Calculated properties

Formula & Theory & Hirshfeld charge of Cr in the first product [e] & C–O internuclear separation for the new bond in the second-listed product [Å] & Mayer bond order of the second product's new carbon–oxygen bond & Hirshfeld atomic charge of C in the second reaction product [e] \\
\hline
gas-phase oxygen atom transfer (OAT) reaction of CrO$_2$Cl$_2$ with CO forming CrOCl$_2$ and CO$_2$ & ωB97X-D3(BJ) & 0.68 & 1.16 & 2.11 & 0.35 \\